Calculated properties

In$_3$Ge(PF$_6$)$_3$ClF (space group P1) by r2SCAN meta-GGA => bulk modulus 10 GPa
K2NiF4-type Ba$_2$ZrO$_4$ by the Bethe-Salpeter equation (on r2SCAN's bands) => binding energy of the lowest singlet exciton by the Bethe-Salpeter equation 0.472 eV, height of the first bright exciton above the lowest singlet 240 meV, separation of the lowest singlet from the first that isn't dark 93 meV, total oscillator strength of the first bright exciton 0.91 per nm³, best-polarised oscillator strength of the first bright exciton 1.4 per nm³, height of the lowest singlet exciton above the lowest triplet 6.7 meV
HfZrO (space group P2$_1$/c), (0 1 2) facet by r2SCAN meta-GGA => surface energy 2.11 J/m²
Cd$_3$O$_2$Se (space group Cmcm), (1 3 1) facet by r2SCAN+rVV10 (remark: perhaps lowered by a distortion) => surface energy 0.50 J/m²
Si18BC16N (space group Pm) by r2SCAN meta-GGA => density 3.21 g/cm³, energy above competing phases 46 meV/atom, cohesive energy 6.32 eV/atom
BiTaOF6 (space group Aem2) by r2SCANh => formation energy -3.01 eV per atom
SnBrF (space group P2$_1$/c), (1 0 0) facet by r2SCAN meta-GGA => surface energy 0.06 J/m²
pyrite-type CdSe2 (space group Pa-3) by r2SCAN+rVV10 => density 6.14 g/cm³, energy above competing phases 18 meV/atom, cohesive energy 2.71 eV/atom
Lu$_5$Pb$_3$Ge (space group Cmc2$_1$) by r2SCAN meta-GGA => volume 26.4 Å³ per atom
HgZnAsCl (space group Pna21), wavelength: 355, thickness: 2000, diameter: 80, bias: 5, gap: HSE06, bands: semilocal by a photodiode's simulation (drift-diffusion, with HSE06's gap and AMSET on r2SCAN's bands) => photodiode bandwidth 3.29 GHz, quantum efficiency at 355 nm 100 %, bandwidth-efficiency product 3.29 GHz, saturation current density 228.8 A/cm²
HfTaN (space group P3m1) by r2SCAN meta-GGA => density 14.50 g/cm³, energy above competing phases 78 meV/atom, cohesive energy 7.57 eV/atom, states at Fermi level 0.20 per eV per atom
BaZnSnBi (space group I4/mmm) by r2SCAN+rVV10 => shear modulus 19 GPa, Young's modulus 49 GPa